DFT results

Formula & Space group & System & Method & Remark & Result \\
\hline
rhombohedral SrMoF$_6$ & R$\bar{3}$ & O$_\text{F}$ defect, 16.7% O substitution & PBEsol & - & lattice constant a 6.124 Å; lattice constant c 14.99 Å; mean distance from the doped site to its nearest neighbour 1.698 Å; change in volume per atom -1.264 % \\
orthorhombic SiCN$_2$ & Pmn2$_1$ & - & PET-MAD-S 1.6 (machine-learned potential) & - & bulk modulus 207 GPa \\
layered LiRhO$_2$ & R$\bar{3}$m & V$_\text{Rh}^{0}$ defect, 28-atom host supercell & Hartree-Fock & - & net spin moment of the cell 3 μB \\
tetragonal Ta$_2$WAl & P4/mmm & - & PET-MAD-S 1.6 (machine-learned potential) & - & elastic constant C44 88.33 GPa; Poisson's ratio (Hill average) 0.309; longitudinal speed of sound in a polycrystal 4.430 km/s; transverse speed of sound in a polycrystal 2.330 km/s; elastic Debye temperature 303.8 K \\
LaNi8P2 & C2/m & neutral Ni vacancy (next to 9 Ni and 2 P), 33-atom cell & HSE12s & - & density of states within about 0.4 eV of the Fermi level 0.427 states/eV per atom \\
Ru2B3 & P63/mmc & Fe substituting for Ru, 1 in 16 & PET-OMat-S (machine-learned potential) & - & substitution energy 0.4 eV \\
cubic CuCr$_2$O$_4$ & - & Ni$_\text{Cr}$ defect, 12.5% Ni substitution & r2SCAN & doubtful & lattice constant a 8.276 Å; mean distance from the doped site to its 6 nearest neighbours 2.022 Å; change in volume per atom -0.752 % \\
tetragonal ZrMnPt$_2$ & P4/mmm & Pt$_\text{Zr}^{0}$ defect, 32-atom supercell, referenced to the pure elements & r2SCAN & - & formation energy 1.1 eV \\
orthorhombic GaAl$_3$P$_2$As$_2$ & Amm2 & - & vdW-DF3-opt2 & - & electron effective mass 0.35 electron masses \\
Ti5Ga3 & C2/c & neutral Ti vacancy (6-fold site), 32-atom cell, Ga-rich & PBEsol & doubtful: it relaxed to a cell whose proportions differ from the given one's by over 8% & formation energy 1.8 eV \\
monoclinic Cu$_2$ZnSiS$_2$Se$_2$ & C2 & - & r²SCANh & - & calculated widest gap near the Fermi level 1.965 eV; calculated gap between filled and empty levels 1.965 eV \\
rhombohedral Sn$_2$Ge$_2$STe$_3$ & R3m & In$_\text{Sn}$ defect (3-fold site), 1/8 substitution & HSE06 & doubtful: it includes the strain energy of another functional's geometry & substitution energy 0.0 eV \\